DFT results

Compound	Symmetry	Case	Method	Remark	Result
AlN	P63mc	Mn on Al's site at the inversion domain boundary of the type IDB* on (10-10), charge -1	HSE06 on r²SCAN geometries	not checked against measurements	segregation energy (on the site nearest the fault plane, negative if bound) -0.040 eV; segregation energy (on the lowest site near the fault, negative if bound) -0.036 eV
gold	Fm-3m	In on Au's site at the top of the slip by 1/6[11-2] on (111)	r2SCAN meta-GGA	not checked against measurements	segregation energy (on the site nearest the fault plane, negative if bound) -0.053 eV; change in the fault energy per 1% of sites (estimated for a dilute random solution) -1.9 mJ/m²
Si	Fd-3m	Al on Si's site at the extrinsic stacking fault on (111), charge 0, with its carrier, as in a heavily doped crystal	PBEsol on rescaled r²SCAN geometries (VASP)	not checked against measurements	segregation energy (on the site nearest the fault plane, negative if bound) -0.081 eV; segregation energy (on the lowest site near the fault, negative if bound) -0.080 eV
tungsten	Im-3m	V on W's site at the top of the slip by 1/2[1-11] on (110)	RPBE on r²SCAN geometries	not checked against measurements	segregation energy (on the site nearest the fault plane, negative if bound) 0.051 eV; segregation energy (on the lowest site near the fault, negative if bound) 0.022 eV
ruthenium aluminide	Pm-3m	Hf on Al's site at the antiphase boundary on (110), shift vector 1/2[1-11], laterally offset from the ideal fault structure	PBEsol on r²SCAN geometries	not checked against measurements	segregation energy (on the site nearest the fault plane, negative if bound) -0.039 eV
scandium trialuminide	Pm-3m	Ni on Al's site at the antiphase boundary on (111), R = 1/2[1-10]	r²SCAN (VASP)	not checked against measurements	segregation energy (on the site nearest the fault plane, negative if bound) 0.260 eV; segregation energy (on the lowest site near the fault, negative if bound) 0.081 eV; change in the fault energy per 1% of sites (of the Al sites, estimated for a dilute random solution) 12.1 mJ/m²
rhodium aluminide	Pm-3m	Si on Rh's site at the antiphase boundary on (110), shift vector 1/2[1-11], laterally offset from the ideal fault structure	PBEsol on r²SCAN geometries	not checked against measurements	segregation energy (on the site nearest the fault plane, negative if bound) -1.396 eV
Cu	Fm-3m	Li on Cu's site at the top of the slip by 1/2[1-10] on (110)	r2SCAN meta-GGA	not checked against measurements	segregation energy (on the site nearest the fault plane, negative if bound) -0.163 eV
substitutional As on one Si site 1.5 Å below the Si-terminated IrSi(011) surface	-	lattice parameters b < a < c	RPBE on rescaled rev-vdW-DF2 geometries	the same calculation in rev-vdW-DF2 missed its lab check on pure metals; reference state: a whole plane shifted sideways, so it may depend on the slab's size	segregation energy (from the like site 4.5 Å deep, negative if this site is favored) -0.01 eV
ruthenium	Fm-3m	Zr on Ru's site at the intrinsic stacking fault on (111)	PBEsol on rescaled r²SCAN geometries (VASP)	not checked against measurements	segregation energy (on the site nearest the fault plane, negative if bound) 0.455 eV; segregation energy (on the lowest site near the fault, negative if bound) -0.089 eV
Ti	P63/mmc	Cr on Ti's site at the I2 stacking fault on (0001)	RPBE on r²SCAN geometries	not checked against measurements	segregation energy (on the site nearest the fault plane, negative if bound) -0.021 eV; segregation energy (on the lowest site near the fault, negative if bound) -0.074 eV
CoSi(100) slab with one C atom substituted at the Si site 0.6 Å below its Co/Si-terminated surface	-	C moves off-site on relaxation	RPBE on rescaled rev-vdW-DF2 geometries	the same calculation in rev-vdW-DF2 missed its lab check on pure metals	segregation energy (from the like site 4.4 Å deep, negative if this site is favored) -0.84 eV
silicon carbide	P6_3mc	Si on C's site at the double Shockley stacking fault (6,2) on (0001), 4H, Zhdanov sequence towards the Si face, q = 0	PBEsol on rescaled r²SCAN geometries (VASP)	not checked against measurements	segregation energy (on the site nearest the fault plane, negative if bound, from the bulk's cubic site) 0.033 eV; segregation energy (on the lowest site near the fault, negative if bound, from the bulk's cubic site) 0.022 eV
GaP	F-43m	Ge on Ga's site at the antiphase boundary on (110), after sliding sideways from the ideal structure, charge +1	r²SCAN (VASP)	not checked against measurements; the reference site may not be converged	segregation energy (on the site nearest the fault plane, negative if bound) -0.409 eV
Ta	Im-3m	interstitial C at the coherent twin boundary on (112), after sliding sideways from the ideal structure	r2SCAN meta-GGA	not checked against measurements; may be too low, as whole planes slid; may not be converged with the cell's size	segregation energy (on the lowest site in the fault, negative if bound) -0.563 eV
gallium antimonide	F-43m	Ca on Ga's site at the antiphase boundary on (110), in the q = -1 charge state	PBEsol on rescaled r²SCAN geometries (VASP)	not checked against measurements; at some site the defect moved away as it relaxed	segregation energy (on the site nearest the fault plane, negative if bound) 0.187 eV; segregation energy (on the lowest site near the fault, negative if bound) -0.064 eV